Calculated properties

Within r²SCAN on HSE06 geometries, Zr-site La adjacent to H in an interstitial position (La_{Zr}–H_{i}) in monoclinic zirconium oxide in P21/c, monoclinic (charge +1, spin 1/2, about C1 symmetry, nucleus: Zr with 7 O at 2.01 to 2.37 Å, 2.13 Å from the atom with the most spin) (remark: a lower, rearranged state exists) is found to have an e²qQ/h (⁹¹Zr) of -44.9 MHz and a spin density integrated over the atom's Voronoi cell of -0.013 electrons.

Within G0W0@ωB97X-D3(BJ)//ωB97X-D3(BJ), gaseous NbF5(SMe2) (name: (dimethyl sulfide)pentafluoroniobium) (remark: not checked against measurements) is found to have an EB of occupied level 7 (numbered from the HOMO, degenerate levels grouped) of 15.4 eV, an EB of occupied level 8 (numbered from the HOMO, degenerate levels grouped) of 15.7 eV, an EB of occupied level 9 (numbered from the HOMO, degenerate levels grouped) of 16.1 eV, an EB of occupied level 10 (numbered from the HOMO, degenerate levels grouped) of 16.2 eV, an EB of occupied level 11 (numbered from the HOMO, degenerate levels grouped) of 16.4 eV and an EB of occupied level 12 (numbered from the HOMO, degenerate levels grouped) of 16.7 eV.

Within r²SCAN+rVV10+SOC, an extra Ti atom at an interstitial site inside free-standing monolayer TiS3 (remark: depends on the cell's size; a carrier spreads over the cell; the same atoms are lower as another defect; such values missed their lab check) is found to have an ε(2+/+) − Ev of -0.31 eV, an Ec − ε(2+/+) of 0.83 eV and a Fermi-level position of the +2/+1 charge-state transition, with the vacuum level as zero of -5.90 eV.

Si-site Cd (CdSi) in quartz (silicon dioxide) in P3221, trigonal (charge -1, spin 1/2, about C1 symmetry, nucleus: Cd with 4 O at 2.03 to 2.40 Å, part of the defect, 2.4 Å from the atom with the most spin) was studied in HSE06 (remark: the isotropic part lacks core polarization), where its smallest-magnitude principal value of the ¹¹¹Cd hyperfine tensor equals 20.8 MHz, its middle-magnitude eigenvalue of the ¹¹¹Cd hyperfine tensor A equals 22.2 MHz and its largest-magnitude principal value of the ¹¹¹Cd hyperfine tensor equals 25.3 MHz.

gaseous Mo(vtms)(CO)4 (name: tetracarbonyl(vinyltrimethylsilane)molybdenum) was studied in ωB97X-D3(BJ) (remark: a structure keeps a stray imaginary mode), where its zero-point vibrational energy equals 5.279 eV.

Within ωB97M-V/SMD//B3LYP-D4, the aqueous cleavage of the Si-Si bond of SiH2(SiH3)-SiH3 (a cluster model of silicon) by OH⁻ (6 further explicit waters, etchant at 1 mol/L, associative path) (remark: this method missed its lab check) is found to have an electronic energy of the reactant complex relative to the isolated reactants of -18.7 kJ mol⁻¹, an electronic energy of the first transition state (Si-O bond formation) relative to the separated reactants of -12.9 kJ mol⁻¹, an electronic energy of adduct IM1 with respect to the separated reactants of -26.7 kJ mol⁻¹, a relative electronic energy of TS2 (Si–Si scission, separated reactants = 0) of -4.3 kJ mol⁻¹, an electronic energy of the bond-cleaved second intermediate (new substituent at the center) measured from the reactants at infinite separation of -20.7 kJ mol⁻¹ and an electronic energy change from the separated reactants to transition state 3 (hydrogen transfer) of -10.8 kJ mol⁻¹.

Within r2SCAN, an In atom (bonded to 5 O; 3.39 Å from the defect) at an O vacancy (charge +2; the missing O was bonded to 3 In and 1 Zn; nearest metals Zn at 1.3 Å, In at 2.3 Å, In at 2.4 Å, In at 2.9 Å and Zn at 3.2 Å) in non-crystalline In-Zn oxide of metal composition In:Zn = 5:1 (remark: such values missed their lab check, which had only other elements; a learned potential made the glass; includes a lasting rearrangement of the glass) is found to have a quadrupole coupling constant C_Q of ¹¹⁵In of 155 MHz and a quadrupolar asymmetry of 0.60.

Al on Hf's site next to Ti on Hf's site in HfO2 in Pca21 (in its lowest form at each charge) was studied in r2SCAN (remark: the pair may not be bound; the supercell may bias an open shell's anisotropy; not checked against measurements), where its lowest principal value of the defect elastic dipole, q = -2, Fermi energy at the valence-band maximum (expansion positive) equals -6.8 eV, its P2 (principal elastic dipole components ordered P1 ≤ P2 ≤ P3, positive = expansive), q = -2, EF = E_VBM equals -0.5 eV and its largest elastic dipole eigenvalue at charge -2, Fermi energy at the valence-band maximum (positive if the lattice expands) equals 6.8 eV.

Within harmonic transition-state theory on rev-vdW-DF2, NH3* → NH2* + H* on Ru/Si-terminated CsCl-type RuSi(110) with 6.2 N/nm² preadsorbed (supercell area of 0.97 nm²) (remark: this method missed its lab check on clean surfaces' barriers; the surface itself rearranges; an adsorbed state may be short-lived) is found to have a base-10 logarithm of the per-site reverse rate constant in s⁻¹ at 300 °C and unit coverages of 6.6.

the pre-reaction complex for the gas-phase abstraction reaction AlH(CH3)2 + O → AlH(CH2)(CH3) + OH (triplet state) was studied in PW6B95-D3(BJ)//ωB97X-D3(BJ) (remark: not checked against measurements), where its 298 K enthalpy referenced to the isolated reactants equals -164.5 kJ mol⁻¹.

The reaction Si-O + NH3 → Si-NH2 + H-O of one molecule with one Si-O bond in vitreous HfSiO4 (at the bond giving the lowest saddle point located) was studied in r²SCAN+rVV10 (remark: barely checked against measurements; a learned potential made the glass; probably about 0.2 eV too low, to judge by coupled cluster on molecules; the search is unsure in glasses with a metal; the attacked bond doesn't fully break; includes the molecule's move from another atom, where it may react more easily), where its barrier to reaction from the molecule's energetically most favourable state beside the bond equals 1.67 eV.

The reaction O-H* + InMe3 → O-InMe2* + CH4 (first ligand exchange) on hydroxylated bixbyite Y2O3(111), with 3.1 bridging OH per nm² (1.94 nm² cell) was studied in HSE06-D3(BJ)//r²SCAN+rVV10 (remark: not checked against measurements), where its energy of adsorption before reaction, with negative values for bound states equals -2.07 eV, its reaction energy after desorption of the gaseous product, relative to the separated reactants equals -1.64 eV, its ΔE_rxn from the separated reactants to the adsorbed products, prior to desorption equals -1.89 eV and its ΔE_des of the gaseous product equals 0.25 eV.

Within r²SCAN+rVV10, the band of the symmetric Rh-Si stretch of SiH bonded to three Rh (one mode per cell) at the reacting site before the step SiH3* → SiH2* + H* (earlier: SiH4 dissociates at its bond to H) on bare rhodium (111) substrate (1.0 nm² surface cell) (remark: not checked against measurements; two H had left the Si atom beforehand, which the equation doesn't show) is found to have an infrared band strength per cell for out-of-plane polarisation of 4.1 km/mol.

Within r²SCAN+rVV10, a bilayer of HfSSe (Se-Hf-S from the bottom) on HfSSe (S-Hf-Se from the bottom) with its upper layer shifted 1/6 of the cell's long diagonal from AbC CaB stacking (bottom-up stacking notation with anions in capitals, the AbC AbC registry lies at 1/3) (remark: not checked against measurements) is found to have an E_rel (reference: AbC AbC stacking) of 50.86 meV per unit cell and a perpendicular distance between facing atomic planes of neighbouring layers of 3.491 Å.

Within ωB97M-V/C-PCM//B3LYP-D4, aqueous-phase rupture of the Ge–H bond of GeH3-H by the HF2⁻ anion, with the NH4⁺ cation (extra explicit H2O: 3, etchant: 1 mol/L, preassociated, pathway: direct, no adduct) (remark: this method missed its lab check; ωB97M-V's barriers for Ge and SiGe are far above those from measured etch rates) is found to have a Δ‡G at 25 °C (greatest increase from the reactants or any preceding local minimum) of 129.7 kJ mol⁻¹ and a log10(k_Eyring/s⁻¹) per bond at 25 °C with 1 mol/L pre-associated etchant of -9.9.

Within r²SCAN+rVV10//rev-vdW-DF2, the elementary step SiH3CH3* → CH3* + SiH3* on the Si-terminated tetragonal MoSi2(112) slab bearing 12.1 O per nm² (supercell area of 1.24 nm²) (remark: the same calculation in rev-vdW-DF2 missed its lab check on clean surfaces' barriers; the layer has a lower arrangement that the search missed; the surface itself rearranges; may include a further rebuilding of the surface; only an estimate, as no saddle converged) is found to have an apparent activation barrier, referenced to the gas-phase reactant of 0.43 eV.